{"compound": "Mg3P2", "space_group": "Ia-3", "method": "DFT-PBE", "remark": "doubtful: it includes the strain energy of another functional's geometry", "E_f [eV per atom]": -0.61, "lab value": "formation enthalpy -464 kJ/mol (298 K)"}
{"compound": "GaCr2Nb", "space_group": "#40", "method": "PET-OMat-S (machine-learned potential)", "E_f [eV per atom]": 0.02}
{"compound": "TaSiC2", "space_group": "#186", "method": "DFT-PBEsol", "remark": "doubtful: it includes the strain energy of another functional's geometry", "E_f [eV per atom]": 0.03}
{"compound": "SnPbTl2Te4", "space_group": "#12", "method": "DFT (LDA)", "remark": "doubtful: it includes the strain energy of another functional's geometry", "E_f [eV per atom]": -0.24}
{"compound": "Mo2WTa2", "space_group": "#8", "method": "PET-OMat-S (machine-learned potential)", "E_f [eV per atom]": -0.09}
{"compound": "monoclinic Nb6C5", "space_group": "#12", "method": "DFT-PBE", "E_f [eV per atom]": -0.68}
{"compound": "Sn2Au4K", "space_group": "#140", "method": "PET-OMAD-S (machine-learned potential)", "E_f [eV per atom]": -0.23}
{"compound": "Zr3HfSi3Ge", "space_group": "#6", "method": "DFT-r2SCAN", "E_f [eV per atom]": -0.92}
{"compound": "PbCaSr2O", "space_group": "#123", "method": "MACE-MPA-0 (machine-learned potential)", "E_f [eV per atom]": -1.54}
{"compound": "polar orthorhombic ZrO2", "method": "AM05", "remark": "doubtful: it includes the strain energy of another functional's geometry", "E_f [eV per atom]": -3.47, "lab value": "ZrO2 (phase not stated): formation enthalpy -259 kcal/mol, or -3.74 eV/atom (298 K)"}
{"compound": "Zr3S2Se2Te2", "space_group": "#5", "method": "r²SCAN+D3(BJ)", "E_f [eV per atom]": -1.49}
{"compound": "Mn3Mg2O8", "space_group": "#12", "method": "revPBE", "remark": "doubtful: it includes the strain energy of another functional's geometry", "E_f [eV per atom]": -1.92}
{"compound": "ZrHfC2", "space_group": "#123", "method": "DFT-r2SCAN", "E_f [eV per atom]": -1.10}
{"compound": "NaSi2N3", "space_group": "#36", "method": "PET-MAD-S 1.6 (machine-learned potential)", "E_f [eV per atom]": -1.24}
{"compound": "Zn3Mg5Cd2Te10", "space_group": "#6", "method": "DFT-PBEsol", "E_f [eV per atom]": -0.59}
{"compound": "HfSnO3", "space_group": "#148", "system": "atomically thin sheet, 1L", "method": "DFT-PBEsol", "remark": "doubtful: it includes the strain energy of another functional's geometry", "E_f [eV per atom]": -2.64}
{"compound": "Nb3S2O2", "space_group": "#6", "method": "rSCAN", "remark": "doubtful: it includes the strain energy of another functional's geometry", "E_f [eV per atom]": -1.69}
{"compound": "Ge3Si3N8", "space_group": "#9", "method": "BLYP", "remark": "doubtful: it includes the strain energy of another functional's geometry", "E_f [eV per atom]": -0.42}
{"compound": "Cd3Zn2MgO6", "space_group": "#156", "method": "AM05", "remark": "doubtful: it includes the strain energy of another functional's geometry", "E_f [eV per atom]": -1.38}
{"compound": "Al4N3As", "space_group": "#38", "method": "PET-OMat-S (machine-learned potential)", "E_f [eV per atom]": -0.83}
{"compound": "TiS3", "space_group": "#11", "method": "DFT-PBEsol", "remark": "doubtful: it includes the strain energy of another functional's geometry", "E_f [eV per atom]": -1.08}
{"compound": "LaCsSi4", "space_group": "#20", "method": "DFT (LDA)", "E_f [eV per atom]": -0.15}
{"compound": "PdNiGeSi", "space_group": "P21/m", "method": "DFT (LDA)", "remark": "doubtful: it includes the strain energy of another functional's geometry", "E_f [eV per atom]": -0.52}
{"compound": "Mo2S3Se", "space_group": "Pmn21", "system": "sheet, 1 layer", "method": "PBE+D3(BJ)", "E_f [eV per atom]": -0.83}
{"compound": "Be2Zn3O5", "space_group": "Imm2", "method": "MACE-MPA-0+D3(BJ) (machine-learned potential)", "E_f [eV per atom]": -2.02}
{"compound": "In2PAs", "space_group": "P3m1", "method": "MACE-MPA-0 (machine-learned potential)", "E_f [eV per atom]": -0.24}
{"compound": "Al3ScGa2B2N8", "space_group": "#8", "method": "rev-vdW-DF2", "remark": "doubtful: it includes the strain energy of another functional's geometry", "E_f [eV per atom]": -1.13}
{"compound": "Si2SnGe", "space_group": "#123", "method": "DFT-PBEsol", "remark": "doubtful: it includes the strain energy of another functional's geometry", "E_f [eV per atom]": 0.33}
{"compound": "Hf8C5N", "space_group": "#21", "method": "PET-OMat-S (machine-learned potential)", "E_f [eV per atom]": -0.99}
{"compound": "3R-MoS2", "system": "atomically thin sheet, 1L", "method": "DFT (LDA)", "remark": "doubtful: it includes the strain energy of another functional's geometry", "E_f [eV per atom]": -1.04}
{"compound": "Al2Ga2InP5", "space_group": "#8", "method": "PBE+D3", "remark": "doubtful: it includes the strain energy of another functional's geometry", "E_f [eV per atom]": -0.48}
{"compound": "Ga2S2Se", "space_group": "#9", "method": "MACE-MPA-0 (machine-learned potential)", "E_f [eV per atom]": -0.64}